formula	space group	system	functional	result
NbCoB2	Pnma	(010) surface, 7.9 Å film	DFT-r2SCAN	vacuum work function 4.47 eV
MgNbPt₂	No. 123	-	WC	average DOS within approximately ±0.2 eV of the Fermi level 0.399 states/eV per atom
CuSe2	-	(10-10) film, about 10 Å thick	DFT-r2SCAN	vacuum work function 5.22 eV
Au₆In₅Bi	No. 155	-	DFT-PBEsol	average DOS within approximately ±0.4 eV of the Fermi level 0.367 states/eV per atom; maximum zone-centre phonon frequency ω_max of the modelled cell 162.1 cm^-1
RuFeAl₂	No. 225	-	PET-OMat-S (machine-learned potential)	lowest zone-center optical phonon frequency (negative if imaginary) 195.9 cm^-1
YFe₂BSi	No. 107	neutral Fe monovacancy, periodic cell with 25 atoms	HSE12s	average DOS within approximately ±0.4 eV of the Fermi level 0.295 states/eV per atom; spin polarization P close to the Fermi level 10.30 %; net spin magnetization integrated over the cell 27 μ_B; max. atomic spin moment ms 3.294 μ_B
Ca₂VO₄(010)	No. 55	4.6 Å thick	HSEsol	magnetization M 0.14 Bohr magnetons per atom
TiNb	-	(110) film, about 10 Å thick	DFT-r2SCAN	vacuum work function 4.74 eV